With LAK on r²SCAN geometries, we obtain for an In atom (bonded to 4 O; to 5 O without the defect; 1.69 Å from the defect) at an O vacancy (charge +2; the missing O was bonded to 1 In, 1 Ga and 1 Zn; nearest metals In at 1.7 Å, Zn at 2.1 Å, Zn at 3.0 Å, Ga at 3.1 Å and Ga at 3.4 Å) in a-InGaZnO4 (remark: such values missed their lab check, which had only other elements; a learned potential made the glass; includes a lasting rearrangement of the glass) a quadrupole coupling C_Q of ¹¹⁵In of -318 MHz.
With PBE0-D3(BJ) on r²SCAN+rVV10 geometries, we obtain for the reaction Si-F + HBr → Si-Br + HF of one molecule with one Si-F bond in fluorinated silica glass (SiOF) at 7 at.% F (simulated as Si36F8O68) (at one 1.58 Å bond picked for a low transition state, with the attacked Si bonded to 1 F and 3 O, and the leaving F to 1 Si) (remark: not checked against measurements; the glass is a bond-switching model) an energy of the molecule beside the bond before it reacts (relative to the free gas and the empty glass) of -0.46 eV.
With transition-state theory on rev-vdW-DF2//r²SCAN+rVV10 (no better than guessing on published processes), we obtain for the initial uptake of (cyclopentadienyl)tris(dimethylamido)hafnium after the inhibitor butyl(dimethylamino)dimethylsilane (100 Pa; a full layer wherever it stays) on clean Cu(111) vs. amorphous HfO2 with 6.7 OH/nm² (precursor at 10 Pa) (remark: this method missed its lab check on sticking probabilities; first steps on ideal surfaces, not a film's selectivity; one patch of a glass that a learned potential made; this approach missed its lab check on selectivity; uptake on Cu(111) is rough) a log10 of the uptake rate on Cu(111) over that on HfO2 (150 °C) of -1.6, a log10 of the uptake rate on Cu(111) over that on HfO2 (250 °C) of -2.5 and a log10 of the uptake rate on Cu(111) over that on HfO2 (350 °C) of -2.8.
Calculations on magnesium on hafnium's site in a stack of monoclinic HfO2(010) sandwiched between TiN(001) electrodes with 3.7 more oxygen atoms per nm² (3.2 Å from the electrode's outer plane at interface 1, in the monoclinic HfO2, at a site bonded to 6 O, 9.4×10¹³ per cm²) with r2SCAN (remark: one site in one model) yield a number of Bader electrons that the electrode gains from the defect of -0.71, a length of the Mg atom's shortest bond, to O of 1.96 Å and a Bader charge of the Mg atom of 1.77 e.